We ran rev-vdW-DF2 on the reaction Al(N(CH3)2)2(MeCp)* → Al(N(CH3)2)2* + (MeCp)* on Al/Sc-terminated Al3Sc(111) (remark: this method missed its lab check) and found that its ETS − EIS, with the adsorbed reactant as initial state is 0.34 eV and its transition-state level on the energy profile, with the gas-phase reactant as zero is -1.85 eV. We ran r2SCAN+rVV10 on the reaction [C2H3O2]* + AlMe3 → Me* + [C2H3O2]AlMe2* (AlMe3 = trimethylaluminium) at a full inhibitor layer of acetic acid (bound by AcOH → C2H3O2* + ½ H2; 7.4 per nm²) on bare (110) face of tungsten (1.48 nm² periodic slab model) (remark: not checked against measurements; the top may be a constrained point on the way into the layer) and found that its saddle-point energy relative to the isolated reactants is 1.31 eV. When the (320) surface of MoSi2 (C11b structure, unreconstructed, vicinal to (110)) is calculated with LDA on rescaled PBEsol geometries (remark: not checked against measurements), the workfunction is 4.6 eV. We ran r2SCAN on the F dopant at the O site of amorphous In-Zn-O with cation ratio In:Zn = 5:1 (averaged over sites, Fermi level at EC, chemical potentials from ½F2 and ½O2) (remark: a learned potential made the glass; not checked against measurements; some sites trap no further electrons) and found that its defect formation energy, q = +1 is -1.84 eV.